Calculated properties

Mg-doped polar orthorhombic HfO2 (Pca2₁) with Mg on 9.38% of cation sites and charge-compensating vacancies on 4.69% of O sites, zero stress, single Hf29Mg3O61 SQS, single domain, axis 1 ∥ long axis, axis 3 ∥ P (fluorite reference) | r2SCAN meta-GGA (remark: not checked against measurements; uncertain, as one strain is very soft) | d31: 0.5 pm/V | d32: -2.0 pm/V | d15: 2.0 pm/V | d24: 13.8 pm/V
wurtzite-type GaN containing Hf at 18.8% of cation sites and charge-balancing cation vacancies at 6.25% of cation sites, zero stress, one Ga36Hf9N48 special quasirandom structure (SQS), single-domain | r²SCAN+rVV10 (remark: this method missed its lab check) | d31: -3.3 pm/V | d15: -3.7 pm/V
Gd,Sc-codoped polar orthorhombic (Pca2_1) Hf0.5Zr0.5O2 with Gd on 6.25% and Sc on 6.25% of the cation sites and compensating vacancies on 3.12% of the O sites, zero stress, single Hf14Zr14Gd2Sc2O62 SQS, single domain, axis 1 ∥ long axis, axis 3 ∥ P (fluorite reference) | r2SCAN meta-GGA (remark: not checked against measurements; the polar phase is strongly distorted) | d31: 2.3 pm/V | d32: -2.0 pm/V | d15: 4.5 pm/V | d24: 13.7 pm/V
wurtzite-type ZnO containing Sc at 4.17% of cation sites and charge-balancing cation vacancies at 2.08% of cation sites, zero stress, one Zn45Sc2O48 special quasirandom structure (SQS), single-domain | DFT-LDA (remark: the same calculation in r2SCAN+rVV10 missed its lab check) | d31: -13.2 pm/V | d15: -13.6 pm/V
Y,Ga-codoped polar orthorhombic (Pca2_1) ZrO2 with Y on 6.25% and Ga on 6.25% of the cation sites and compensating vacancies on 3.12% of the O sites, zero stress, single Zr28Y2Ga2O62 SQS, single domain, axis 1 ∥ long axis, axis 3 ∥ P (fluorite reference) | r2SCAN meta-GGA (remark: not checked against measurements; the polar phase is strongly distorted) | d31: 2.1 pm/V | d32: -3.8 pm/V | d15: -1.1 pm/V | d24: 13.4 pm/V
Sc-doped polar orthorhombic ZrO2 (Pca2₁) with Sc on 12.5% of cation sites and charge-compensating vacancies on 3.12% of O sites, zero stress, single Zr28Sc4O62 SQS, single domain, axis 1 ∥ long axis, axis 3 ∥ P (fluorite reference) | HSE06 hybrid DFT (remark: not checked against measurements; the polar phase is strongly distorted) | d31: 1.8 pm/V | d32: -4.1 pm/V | d15: -0.7 pm/V | d24: 10.3 pm/V
Ga,Sc-codoped polar orthorhombic (Pca2_1) ZrO2 with Ga on 6.25% and Sc on 6.25% of the cation sites and compensating vacancies on 3.12% of the O sites, zero stress, single Zr28Ga2Sc2O62 SQS, single domain, axis 1 ∥ long axis, axis 3 ∥ P (fluorite reference) | DFT-LDA (remark: not checked against measurements; the polar phase is strongly distorted; uncertain, as one strain is very soft) | d31: 23.7 pm/V | d32: -41.5 pm/V | d15: 0.2 pm/V | d24: 70.2 pm/V
wurtzite Al0.67Sc0.33N with Zn on 8.33% of the cation sites and Ti on 8.33% of the cation sites, stress-free, one quasi-random Al24Sc16Ti4Zn4N48 cell, single domain | DFT-LDA (remark: the same calculation in r2SCAN+rVV10 missed its lab check; uncertain, as one strain is very soft) | d31: -55.6 pm/V | d15: -1.9 pm/V
polar Pca2₁ HfO2 with cation-site fractions of 9.38% Sc and 9.38% P, zero stress, single Hf26Sc3P3O64 SQS, single domain, axis 1 ∥ long axis, axis 3 ∥ P (fluorite reference) | HSE06 hybrid DFT (remark: not checked against measurements) | d31: -7.0 pm/V | d32: -2.2 pm/V | d15: -4.3 pm/V | d24: 8.0 pm/V
polar Pca2₁ HfO2 with cation-site fractions of 12.5% Ga and 12.5% Nb, zero stress, single Hf24Ga4Nb4O64 SQS, single domain, axis 1 ∥ long axis, axis 3 ∥ P (fluorite reference) | r²SCAN+rVV10 (remark: not checked against measurements; uncertain, as one strain is very soft) | d31: -12.7 pm/V | d32: -2.2 pm/V | d15: -8.9 pm/V | d24: 10.0 pm/V
wurtzite-type Al0.75Sc0.25N substituted with beryllium on 12.5% of the cation sites and compensating nitrogen vacancies on 4.17% of the nitrogen sites, zero stress, one Al30Sc12Be6N46 special quasirandom structure (SQS), single-domain | r²SCAN+rVV10 (remark: this method missed its lab check) | d31: -6.4 pm/V | d15: -1.8 pm/V
Dy-doped polar orthorhombic Hf0.5Zr0.5O2 (Pca2₁) with Dy on 18.8% of cation sites and charge-compensating vacancies on 4.69% of O sites, zero stress, single Hf13Zr13Dy6O61 SQS, single domain, axis 1 ∥ long axis, axis 3 ∥ P (fluorite reference) | r²SCAN+rVV10 (remark: not checked against measurements; the polar phase is strongly distorted; a more distorted form of the stress-free polar phase is lower; uncertain, as one strain is very soft) | d31: 4.6 pm/V | d32: -2.1 pm/V | d15: 3.5 pm/V | d24: 10.5 pm/V
Y,Si-codoped polar orthorhombic (Pca2_1) HfO2 with Y on 12.5% and Si on 6.25% of the cation sites and compensating vacancies on 3.12% of the O sites, zero stress, single Hf26Y4Si2O62 SQS, single domain, axis 1 ∥ long axis, axis 3 ∥ P (fluorite reference) | HSE06 hybrid DFT (remark: not checked against measurements; the polar phase is strongly distorted) | d31: -8.3 pm/V | d32: -3.3 pm/V | d15: -2.1 pm/V | d24: 14.0 pm/V
polar Pca2₁ phase of ZrO2 with 12.5 cat.% Y and compensating vacancies on 3.12% of O sites, the Y filling adjacent cation planes perpendicular to b in turn, no applied stress, Zr28Y4O62 model cell, single-domain crystal, axis convention: 1 the longest axis, 3 parallel to P on the fluorite-referenced branch | r2SCAN meta-GGA (remark: not checked against measurements; the polar phase is strongly distorted) | d31: -0.8 pm/V | d32: -2.6 pm/V | d15: 0.0 pm/V | d24: 12.7 pm/V
Hf0.5Zr0.5O2 in the polar orthorhombic Pca2_1 structure with Mo replacing 12.5% of the cations and 6.25% of the cation sites left empty for charge compensation, zero stress, single Zr14Hf12Mo4O64 SQS, single domain, axis 1 ∥ long axis, axis 3 ∥ P (fluorite reference) | DFT-LDA (remark: not checked against measurements; uncertain, as one strain is very soft) | d31: -20.4 pm/V | d32: 0.5 pm/V | d15: -12.3 pm/V | d24: 5.4 pm/V
wurtzite GaN with Sr on 16.7% of the cation sites and Ge on 16.7% of the cation sites, stress-free, one quasi-random Ga32Sr8Ge8N48 cell, single domain | r²SCAN+rVV10 (remark: this method missed its lab check; linear only in small strains) | d31: -1.0 pm/V | d15: -4.8 pm/V
polar Pca2₁ phase of ZrO2 with 12.5 cat.% La and compensating vacancies on 3.12% of O sites, the La filling adjacent cation planes perpendicular to b in turn, no applied stress, Zr28La4O62 model cell, single-domain crystal, axis convention: 1 the longest axis, 3 parallel to P on the fluorite-referenced branch | DFT-LDA (remark: not checked against measurements; linear only in small strains) | d31: 15.2 pm/V | d32: -10.6 pm/V | d15: -8.7 pm/V | d24: 8.6 pm/V